DFT results

With optB88-vdW, we obtain for tetragonal NaAlO2 (space group P4_12_12) a calculated band-gap energy of 3.8 eV. Calculations on orthorhombic Cu2GeS3 (space group Imm2) with r2SCAN+SOC yield a density of electronic states g(E) within roughly 0.2 eV on either side of the Fermi level of 0.063 states/eV per atom. With MACE-MPA-0 (machine-learned potential), we obtain for cubic PtSb2 (space group Fm-3m) a frequency of the lowest Γ-point optical mode (negative values denote imaginary frequencies) of 99.32 1/cm. Calculations on trigonal ScAlN2 (space group P3m1) ((0001)-plane biaxial strain: -2.4%) with MS0 yield a strain energy per atom of 12.59 meV atom⁻¹ and an average in-plane normal stress (+ tensile, − compressive) of -6.866 GPa. Calculations on rhombohedral In7P2As3Sb2 (space group R3m) with PET-MAD-S 1.6 (machine-learned potential) yield a V/N of 29 Å³ per atom. With SG4, we obtain for cubic Y3ScO (space group Pm-3m) a V/N of 22 Å³ per atom. With LDA, we obtain for LaSn2 (space group I41/amd) a formation enthalpy of -0.6 eV atom⁻¹. Calculations on tetragonal NiCu2 (space group I4/mmm) (-2.4% strain along the [110] axis, no transverse cell relaxation) with GGA-PBEsol yield a density of electronic states g(E) within roughly 0.2 eV on either side of the Fermi level of 0.640 states/eV per atom, a mean magnitude of the group velocity on the Fermi surface of 4.621 10⁵ m/s, a strain energy per atom of 4.720 meV atom⁻¹ and a σ_uniaxial (tensile > 0) of -6.021 GPa.